Computed values

BaMgZnGa2(1 0 0) slab in I-4m2, 6.8 Å thick film; DFT-LDA; density of states within about 0.2 eV of the Fermi level 0.455 states/eV per atom